Formula & Symmetry & Case & Method & Remark & Result \\
\hline
(001)-oriented SrBiAs surface & Cmcm & 4.3 Å film & r2SCAN & doubtful & density of states within about 0.2 eV of the Fermi level 0.951 states/eV per atom \\
YbRu2Si2 & - & (100) film, about 8 Å thick, with Fe for the outermost Ru & r2SCAN & 4f moments left out & spin polarisation near the Fermi level -36.51 %; largest spin moment on one atom 2.585 μB \\
W₂CrS₄Se₂ & P3m1 & neutral antisite Se on the W sublattice (Se_W) (site 2 of 2), 36-atom cell & r²SCAN+rVV10 & doubtful: the cells may be in different spin or electronic states, so their differences needn't come from the stated change & net spin moment of the cell 8 μB; largest spin moment on one atom 2.364 μB \\
Zr₃NiO & Cmcm & Ge substituting for Ni (Ge_Ni), 1 in 6 & HSE06 & - & substitution energy -0.56 eV \\
CoAl₂S₄ & I4₁/amd & - & HSE06 & not the ground state & calculated widest gap near the Fermi level 2.303 eV; calculated gap between filled and empty levels 2.303 eV; largest spin moment on one atom 2.591 μB \\
(100)-oriented ordered InGaS₁.₅Se₁.₅ surface & C2 & 9.5 Å film & mBEEF & - & electron affinity 5.08 eV \\
θ-MnN & I4/mmm & Cu substituting for Mn, 1 in 16 & r²SCAN+rVV10 & - & substitution energy 2.51 eV \\
Mg5In4Ga & P4/mmm & Pb substituting for In (site 2 of 2), 1 in 16 & LDA & doubtful & density of states within about 0.4 eV of the Fermi level 0.370 states/eV per atom \\
BaCdOPo & P63mc & (11-20) surface, 6.7 Å film & HSE06 & - & surface energy 0.32 J/m2 \\
LiBaBi & P6₃/mmc & neutral Li-site vacancy (V_Li), 24-atom cell & AM05 & doubtful & net spin moment of the cell 0.279 μB; largest spin moment on one atom 0.030 μB \\
(110)-oriented RuCuAl₃ surface & I4mm & 8.8 Å film & PBEsol & doubtful & density of states within about 0.2 eV of the Fermi level 0.395 states/eV per atom \\
PtPdSi & Pnma & neutral antisite Pd on the Pt sublattice (Pd_Pt), 24-atom cell & HSE12 & - & density of states within about 0.4 eV of the Fermi level 0.134 states/eV per atom \\